Simulation summary

r2SCAN gives a (21-34)-oriented Y<sub>6</sub>WO<sub>12</sub> surface (space group R-3) (terminated by 2 O, with Y<sub>6</sub>WO<sub>8</sub> beneath) an E − E<sub>VBM</sub> of occupied surface states of 0.97 eV, an offset of the empty surface band minimum below the bulk CBM of 0.13 eV and a tensile surface stress τ averaged over in-plane directions of 0.4 N/m.
r2SCAN predicts that a (1-10)-oriented Y<sub>3</sub>AgO<sub>6</sub> surface (space group P-1) (O-terminated, with O and O beneath) has an E − E<sub>VBM</sub> of occupied surface states of 0.20 eV and a tensile surface stress τ averaged over in-plane directions of 1.4 N/m.
r2SCAN gives a (120)-oriented Gd<sub>2</sub>WO<sub>6</sub> surface (space group P2<sub>1</sub>2<sub>1</sub>2<sub>1</sub>) (terminated by a half layer of O, with a half layer of O and O beneath) an E − E<sub>VBM</sub> of occupied surface states of 0.73 eV and a tensile surface stress τ averaged over in-plane directions of 1.4 N/m.
r2SCAN predicts that a (110)-oriented α-PbO2-type titanium(IV) oxide surface (O-terminated, with Ti beneath) has an E − E<sub>VBM</sub> of occupied surface states of 0.16 eV and a tensile surface stress τ averaged over in-plane directions of -2.3 N/m.
r²SCAN+U predicts that the (121) facet of YCrO<sub>3</sub> (yttrium orthochromite) (space group Pnma) (O-terminated, with 3 O beneath) has an E − E<sub>VBM</sub> of occupied surface states of 0.48 eV, an offset of the empty surface band minimum below the bulk CBM of 0.48 eV and a tensile surface stress τ averaged over in-plane directions of 1.5 N/m.
r²SCAN+rVV10 gives a (101)-oriented Bi<sub>2</sub>AlSe<sub>2</sub>BrCl<sub>4</sub> surface (space group P-1) (terminated by a half layer of Br, with Cl beneath) an E − E<sub>VBM</sub> of occupied surface states of 0.40 eV, an offset of the empty surface band minimum below the bulk CBM of 0.26 eV and a tensile surface stress τ averaged over in-plane directions of 0.1 N/m.
r2SCAN predicts that the (10-12) surface of LaTiSbO6 (space group P-31c) (ending in 2 O over 2 O and TiSb) has an E − E<sub>VBM</sub> of occupied surface states of 0.52 eV and a tensile surface stress τ averaged over in-plane directions of 1.0 N/m.
r2SCAN predicts that the (201) surface of Zn2HfO4 (space group C2/m) (ending in half a plane of O over half a plane of Hf, half a plane of O and Zn) has an E − E<sub>VBM</sub> of occupied surface states of 0.99 eV, an offset of the empty surface band minimum below the bulk CBM of 0.36 eV and a tensile surface stress τ averaged over in-plane directions of 0.5 N/m.
r²SCAN+U predicts that the (1-10) surface of MnSnF4 (space group P-1) (ending in half a plane of Sn2F2 over F) has an E − E<sub>VBM</sub> of occupied surface states of 0.22 eV and a tensile surface stress τ averaged over in-plane directions of 0.2 N/m.
r2SCAN gives a (20-1)-oriented Ba<sub>2</sub>Ta<sub>6</sub>O<sub>15</sub>(TeO<sub>3</sub>)<sub>2</sub> surface (space group C2/m) (terminated by a half layer of O, with O beneath) an E − E<sub>VBM</sub> of occupied surface states of 0.56 eV and a tensile surface stress τ averaged over in-plane directions of 0.8 N/m.
r2SCAN gives a (01-12)-oriented Mg<sub>2</sub>CoCr<sub>3</sub>S<sub>8</sub> surface (space group R-3m) (terminated by a half layer of Cr, with 2 S beneath) an E − E<sub>VBM</sub> of occupied surface states of 0.62 eV and a tensile surface stress τ averaged over in-plane directions of 1.4 N/m.
r2SCAN gives the (101) facet of Na<sub>2</sub>SnO<sub>3</sub> (disodium tin trioxide) (space group C2/c) (O-terminated, with Na<sub>2</sub>SnO beneath) an E − E<sub>VBM</sub> of occupied surface states of 0.38 eV, an offset of the empty surface band minimum below the bulk CBM of 0.18 eV and a tensile surface stress τ averaged over in-plane directions of 1.4 N/m.
r²SCAN+rVV10 gives the (1-10) surface of C12H10Dy2O16 (space group P-1) (ending in HO over H and H) (remark: 4f levels left out) an E − E<sub>VBM</sub> of occupied surface states of 0.23 eV and a tensile surface stress τ averaged over in-plane directions of 0.7 N/m.
r2SCAN predicts that the (001) surface of LiTa3O8 (space group P21/c) (ending in O over O) has an E − E<sub>VBM</sub> of occupied surface states of 0.49 eV and a tensile surface stress τ averaged over in-plane directions of 0.4 N/m.
r2SCAN gives a (101)-oriented ordered Sr<sub>0.2</sub>Ca<sub>0.8</sub>O surface (space group C2/m) (SrCa<sub>4</sub>O<sub>5</sub>-terminated, with SrCa<sub>4</sub>O<sub>5</sub> beneath) an E − E<sub>VBM</sub> of occupied surface states of 0.14 eV, an offset of the empty surface band minimum below the bulk CBM of 0.64 eV and a tensile surface stress τ averaged over in-plane directions of 2.0 N/m.
r²SCAN+rVV10 gives a (110)-oriented cubic tripotassium antimonide surface (space group Fm-3m) (K<sub>3</sub>Sb-terminated, with K<sub>3</sub>Sb beneath) an E − E<sub>VBM</sub> of occupied surface states of 0.27 eV, an offset of the empty surface band minimum below the bulk CBM of 0.38 eV and a tensile surface stress τ averaged over in-plane directions of 0.2 N/m.
r²SCAN+U predicts that a (100)-oriented Bi<sub>2</sub>Fe<sub>2</sub>Ga<sub>2</sub>O<sub>9</sub> surface (space group Pbam) (Bi-terminated, with GaO beneath) has an E − E<sub>VBM</sub> of occupied surface states of 0.48 eV and a tensile surface stress τ averaged over in-plane directions of -0.4 N/m.
r²SCAN+U gives the (110) surface of columbite-type NiV2O6 (space group Pbcn) (ending in VO over O) an E − E<sub>VBM</sub> of occupied surface states of 0.40 eV and a tensile surface stress τ averaged over in-plane directions of -1.7 N/m.
r2SCAN gives the (010) facet of CaCN<sub>2</sub> (calcium carbodiimide) (space group Pnma) (CaCN<sub>2</sub>-terminated, with CaCN<sub>2</sub> beneath) an E − E<sub>VBM</sub> of occupied surface states of 0.24 eV, an offset of the empty surface band minimum below the bulk CBM of 0.64 eV and a tensile surface stress τ averaged over in-plane directions of -0.1 N/m.
r2SCAN predicts that a (11-20)-oriented surface of rhombohedral Ba2LaRuO6 (space group #148) (a half-occupied layer of O termination above O) has an E − E<sub>VBM</sub> of occupied surface states of 0.24 eV and a tensile surface stress τ averaged over in-plane directions of 0.4 N/m.
r2SCAN predicts that the (001) surface of Ba2P6O17 (space group P21) (ending in half a plane of O over O, half a plane of P, O, O, half a plane of O and O) has an E − E<sub>VBM</sub> of occupied surface states of 1.62 eV, an offset of the empty surface band minimum below the bulk CBM of 0.14 eV and a tensile surface stress τ averaged over in-plane directions of 0.2 N/m.
r²SCAN+U gives the (010) facet of RbFeP<sub>2</sub>O<sub>7</sub> (rubidium iron diphosphate) (space group P2<sub>1</sub>/c) (terminated by a half layer of O, with O, O, O, FePO, P, Rb, O, O, O, O, Rb, P, FePO, O, O, O and 2 O beneath) an E − E<sub>VBM</sub> of occupied surface states of 0.51 eV, an offset of the empty surface band minimum below the bulk CBM of 0.40 eV and a tensile surface stress τ averaged over in-plane directions of 1.3 N/m.
r2SCAN predicts that a (101)-oriented BaAl<sub>4</sub>Sb<sub>2</sub>O<sub>12</sub> surface (space group I4/m) (Al-terminated, with 2 O beneath) has an E − E<sub>VBM</sub> of occupied surface states of 0.45 eV, an offset of the empty surface band minimum below the bulk CBM of 0.75 eV and a tensile surface stress τ averaged over in-plane directions of -0.3 N/m.
r2SCAN predicts that a (01-12)-oriented GaAlO<sub>3</sub> surface (space group R32) (terminated by 2 O, with GaAl beneath) has an E − E<sub>VBM</sub> of occupied surface states of 0.47 eV, an offset of the empty surface band minimum below the bulk CBM of 0.54 eV and a tensile surface stress τ averaged over in-plane directions of 0.8 N/m.